Calculated properties

We ran PBEsol on the (311) surface of purple plague (AuAl2) (Fm-3m) (16.3 Å film) and found that its work function is 4.6 eV.
We ran r2SCAN on UBC(100) surface (Cmcm, No. 63) (7.2 Å film) and found that its work function is 3.3 eV.
We ran r2SCAN on In4Cu2Au(100) surface (C2/m, No. 12) (7.1 Å film) (remark: doubtful: the k-mesh, or the interpolation on it, may be too coarse) and found that its work function is 4.1 eV.
We ran PBEsol on a (110) surface slab of InCu2Hf (about 9 Å thick) and found that its work function is 4.6 eV.
When a 2D sheet of PdVTe4 (Cm, No. 8) (2 layers) is calculated with r²SCAN+D3(BJ) (remark: doubtful), the work function is 4.7 eV.
We ran HSE06 on a (100) surface slab of Ni2Co3Fe2 (about 8 Å thick (on the ordered crystal's own axes)) and found that its work function is 3.9 eV.
We ran r²SCAN+rVV10 on Ni4Sc3Y(10-10) surface (R-3m, No. 166) (5.1 Å film) and found that its work function is 3.4 eV.
When Sn2In2Cu(110) surface (C2/c, No. 15) (11.2 Å film) is calculated with r2SCAN, the work function is 4.2 eV.
When the (010) surface of Ca2Pd2Bi (C2/c) (11.3 Å film) is calculated with BLYP, the work function is 3.3 eV.
We ran PBEsol on In2AgAu2(100) surface (Pmmn, No. 59) (9.2 Å film) and found that its work function is 4.6 eV.
When Zr4HfC5(110) surface (I4/mmm, No. 139) (9.3 Å film) is calculated with HISS, the work function is 4.1 eV.
When the (001) surface of Sc6Ru5Co (Immm) (13.4 Å film) is calculated with vdW-DF-cx, the work function is 3.8 eV.
We ran HISS on In2Pt4LaCa(11-20) surface (P-6m2, No. 187) (6.9 Å film) and found that its work function is 3.6 eV.
We ran r2SCAN on the (11-20) surface of MgSc2O (R3m) (4.8 Å film) and found that its work function is 3.3 eV.
We ran PBEsol on Hf2YN3(11-20) surface (P-3m1, No. 164) (8.1 Å film) and found that its work function is 3.1 eV.
When Pd3Co3Fe(010) surface (Imm2, No. 44) (3.5 Å film) is calculated with HSE06 (remark: doubtful), the work function is 4.5 eV.
We ran PBEsol on the (100) surface of YBiSe (P4/nmm) (10.6 Å film) and found that its work function is 4.6 eV.
We ran HSE12 on Bi2Fe(101) surface (I4/mcm, No. 140) (8.7 Å film) and found that its work function is 4.0 eV.
We ran optB88-vdW on ZnNi3Sc2(10-10) surface (P63/mmc, No. 194) (4.3 Å film) and found that its work function is 2.9 eV.
When Al4Pd3Mn(110) surface (P4/mmm, No. 123) (10.5 Å film) is calculated with HSE06 (remark: doubtful), the work function is 4.7 eV.
We ran r²SCAN+SOC on Cu2Ta(11-20) surface (P6/mmm, No. 191) (8.4 Å film) and found that its work function is 5.0 eV.
When the (001) surface of SrZn (Pnma) (9.3 Å film) is calculated with r²SCAN-L, the work function is 2.6 eV.
We ran r2SCAN on a (110) surface slab of AgPt (about 8 Å thick ({100} on the underlying cubic axes)) and found that its work function is 4.9 eV.
When a 2D sheet of SnWS4 (Cm, No. 8) (4 layers) is calculated with rMS-RPBEl, the work function is 5.8 eV.